First-principles data

Formula, Space group, System, Method, Remark, Average electron effective mass [m₀]
monoclinic Cl4H2Si2, P2_1/c, -, rMS-RPBEl, doubtful, 2.07
orthorhombic Mo3Te8W, Imm2, "(010) biaxial strain, ε = -0.75%", rev-vdW-DF2, doubtful, 0.46
tetragonal Al7AsSb6, I-4m2, -, DFT-PBEsol, -, 0.19
Ca3MgZn2N2P2, Pm, -, DFT (LDA), -, 0.70
tetragonal carbon tetrabromide, I-42m, pressure: 3 GPa, r²SCAN+D3(BJ), -, 0.92
monoclinic HfS5SeSn2, Cm, pressure: 1 GPa, r²SCAN+rVV10, -, 0.88
Na2Ta2Se3S, P3m1, -, DFT-PBEsol, -, 0.46
monoclinic C8H6N2S6, P2_1/c, -, TASK, -, 0.81